Within r2SCAN+rVV10 shifted to the HSE06 gap, orthorhombic CsMnScSe3 (cesium manganese scandium selenide) in Cmcm is found to have a calculated optical absorption onset relative to E_g of 0.18 eV, a direct absorption edge (α = 10 μm⁻¹) of 2.88 eV, an α at 589 nm (direct transitions only) of 0.00 per μm and an ideal solar conversion efficiency of a 0.5 micron thick PV cell without phonon-assisted absorption of 8.1 %.
tetragonal BaAu4SnSb2 (barium gold tin antimonide) in P4/mmm was studied in r2SCAN+rVV10, where its Fermi-level DOS including spin-orbit effects equals 0.32 per eV per atom.
Within DFT (r2SCAN), orthorhombic Sc2AgSe (scandium silver selenide) in Cmcm is found to have a shear modulus of 39.4 GPa, an E of 103 GPa, a negative ratio of transverse to axial strain of 0.30, a mass density of 5.56 g/cm³, a bulk modulus (K) of 85.9 GPa and a Ranganathan–Ostoja-Starzewski anisotropy index of 1.1.
triclinic Ba10Y5Cu15O32 (barium yttrium copper oxide) in P-1 was studied in r2SCAN+U, where its calculated electronic band gap equals 0.88 eV.
monoclinic C5H7BClNO2 in Pc was studied in r2SCAN+rVV10, where its average electron effective mass equals 14.00 m_0.
hexagonal Hf2CAs in P63/mmc was studied in DFT (r2SCAN), where its optical dielectric constant (real part, 633 nm) equals 8.2 and its imaginary part of the relative permittivity at 633 nm equals 14.
monoclinic AgTe2Cl in P21/c was studied in r2SCAN+rVV10, where its average Bader volume of Ag equals 21.9 Å³, its average Bader volume of Te equals 33.1 Å³ and its average Bader volume of Cl equals 28.6 Å³.
orthorhombic Sc5Mn2C7 (scandium manganese carbide) in Cmmm was studied in DFT (r2SCAN), where its C44 equals 129 GPa, its C55 equals 47.8 GPa and its C66 equals 73.4 GPa.
trigonal AcGeIrO6 in P-31c was studied in DFT (r2SCAN), where its ΔE_f equals -2.02 eV per atom.
Within DFT (r2SCAN), tetragonal La-Pd-In compound LaPd4In8 in I4/mmm is found to have a CIE 1976 lightness of 81, an a* coordinate in CIELAB color space of -1, a CIE 1976 b* coordinate of 5 and a metric chroma C*_ab of 5.
Within r2SCAN+U, rhombohedral Ni3MnCr2(PO4)6 in R3 is found to have an E_VBM − E_VBM(opposite spin) of 0.32 eV and a fully spin-polarised energy range at the bottom of the conduction band of 1.41 eV.
Ir3Sn2Ge2 in C2/m was studied in DFT (r2SCAN), where its average Bader charge of Ir equals -0.87 e, its average Bader charge of Sn equals 0.87 e and its average Bader charge of Ge equals 0.44 e.
Within DFT (r2SCAN), tetragonal Mg-Fe-Sn compound MgFe4Sn6 in I-42m is found to have a ρλ along the worst axis of 53.6 ×10⁻¹⁶ Ω m².
Within hybrid DFT (HSE06), orthorhombic AuF4 (gold fluoride) in Fdd2 is found to have a calculated minimum direct band gap of 2.09 eV and a calculated E_gap with SO coupling of 1.90 eV.
monoclinic Li2Ag2ZnF6 (lithium silver zinc fluoride) in C2/m was studied in DFT (r2SCAN), where its average electron effective mass equals 0.63 m_0.
rhombohedral YScSeS in R3m was studied in DFT (r2SCAN), where its Y 4d orbital occupancy per atom equals 2.2, its Sc 3d orbital occupancy per atom equals 2.0, its normalized first moment of the occupied Sc 3d projected density of states about E_F equals -2.90 eV, its Se 4p orbital occupancy per atom equals 4.7, its normalized first moment of the occupied Se 4p projected density of states about E_F equals -4.59 eV and its S 3p orbital occupancy per atom equals 4.6.